| crystal | symmetry | system | functional | D(E) averaged from about 0.4 eV below to about 0.4 eV above E_F [states/eV per atom] |
|---|---|---|---|---|
| Pt₂CuZn | P4/mmm, no. 123 | neutral Pt vacancy, supercell of 32 atoms | r²SCAN | 0.502 |
| WMoSTe₃ | Pm, no. 6 | I-for-Te substitution (site 3 of 6), substitution level 1/12 | r2SCAN-L | 0.329 |
| Pt₃NiCuAl₇ | Amm2, no. 38 | - | MS-PBEl | 0.364 |
| HfZr₂MoC₄ | P1̄, no. 2 | F-for-C substitution (next to 2 Hf, 1 Mo and 3 Zr), substitution level 1/16 | PBEsol | 0.311 |